Computed values

| Formula | Space group | System | Theory | Remark | Result |
|---|---|---|---|---|---|
| B4PAsSb2 | I-42m | neutral Sb-on-As antisite, 32-atom cell | MS0 | - | computed widest gap in the density of states around E_F 1.125 eV; computed E_gap (HOMO-LUMO) 1.125 eV |
| Sb2SeTe2 | P2_1/m | atomically thin sheet, 3 layers | DFT-LDA | - | EA 4.76 eV |
| Zn3As2O6 | P21/c | - | DFT (PBEsol) | - | enthalpy of formation -1.39 eV/atom |
| Co3FePd2(10-10) | P-3m1 | 9.0 Å film | HSE06 hybrid DFT | - | net magnetic moment μ 1.65 Bohr magnetons per atom |
| Se4SiY5(100) | I4/m | 4.5 Å film | r2SCAN meta-GGA | - | surface formation energy 1.00 J m-2 |
| BiIrY | P31m | neutral Bi vacancy (V_Bi), 27-atom cell, from the pure elements | DFT (PBEsol) | - | ΔE_f 2.16 eV |
| HfN5Ti3Zr | R3m | - | MS-PBEl | doubtful: it includes the strain energy of another functional's geometry | enthalpy of formation -1.65 eV/atom |
| Cl6GeLi2Pb | R3 | neutral Ge-on-Cl antisite (Ge_Cl) (site 2 of 2), 40-atom cell | HSE06 hybrid DFT | - | average nearest-neighbor outward relaxation at the defect site 0.166 Å; maximum displacement of a host atom from its unrelaxed position 1.210 Å |
| AlBiO3 | P4mm | Cd at the Al position (Cd_Al), 1 in 8 | r2SCAN+D3(BJ)-ATM | doubtful: the moment doesn't fit the electron count, so bands are partly filled on this k-mesh | total spin moment per cell 0.630 μB; largest single-site spin moment (m_max) 0.059 μB |
| gamma2-Al8Mn5 | - | Mg at the Al position (Mg_Al) (next to 9 Al and 3 Mn), 1 in 16 | HSE06 hybrid DFT | doubtful | substitution energy 0.46 eV |
| A15 Mo3Si | Pm-3n | In substituting for Si, 1 in 8 | DFT-LDA | - | electronic density of states near the Fermi level (within about 0.4 eV) 0.500 states/eV per atom |
| WPd5Cu4 | P4/mmm | (110) surface, 3.9 Å film | SG4 | doubtful: it includes the strain energy of another functional's geometry | surface formation energy 2.07 J m-2 |
| AlIr3V2 | P4/mmm | Sn at the Al position (Sn_Al), 1 in 4 | r2SCAN+SOC | - | substitution energy 2.62 eV |
| BC4N4Rb | I4_1/a | neutral Rb vacancy (V_Rb), 40-atom cell | vdW-DF-cx | - | total spin moment per cell 1 μB; largest single-site spin moment (m_max) 0.048 μB |
| Al3CoSn2Zr3(10-10) | P-62m | 18.1 Å film | r2SCAN+rVV10 | - | electron work function 3.82 eV |
| Ge5Si | P31m | As substituting for Si, 16.7% As | r2SCAN meta-GGA | - | a-axis lattice constant 6.909 Å; lattice parameter c 6.534 Å; ⟨d⟩ from the doped site to its 4 NNs 2.504 Å; change in average atomic volume 1.060 % |
| Ge2Mg6Sr | P4/mmm | Si at the Ge position (Si_Ge), 1 in 8 | r2SCAN meta-GGA | - | electronic density of states near the Fermi level (within about 0.4 eV) 0.307 states/eV per atom |
| Ga2Rh2Y(100) | P4/nmm | 4.2 Å film | r2SCAN meta-GGA | - | electron work function 4.14 eV |
| HgZn7S6Se2 | P3m1 | neutral Se vacancy (site 2 of 2), 48-atom cell, from the pure elements | DFT (PBEsol) | - | ΔE_f 3.39 eV |
| AlCu2Se4Zn | I-42m | Sn at the Al position (Sn_Al), 1 in 4 | r2SCAN meta-GGA | - | substitution energy 1.23 eV |
| Mg3V2O8 | Cmce | H substituting for O (site 1 of 3), 1 in 16 | PBE0 | - | computed E_gap (HOMO-LUMO) 3.276 eV; total spin moment per cell 1 μB; largest single-site spin moment (m_max) 0.750 μB |
| CuMgZr4 | P4/mmm | - | EAM (force field) | - | bulk modulus B 97 GPa |
| MgSrZn | - | (001) surface slab, about 8 Å thick (on the ordered crystal's own axes), with Eu for the outermost Sr | LDA+U+SOC | - | electronic density of states near the Fermi level (within about 0.2 eV) 0.792 states/eV per atom; largest single-site spin moment (m_max) 6.752 μB; largest magnitude of the atomic orbital moment μ_L 0.013 μB |
| RuPdGaAl | Pmmm | Hg substituting for Ga, 1 in 8 | HSE06 hybrid DFT | - | electronic density of states near the Fermi level (within about 0.4 eV) 0.167 states/eV per atom |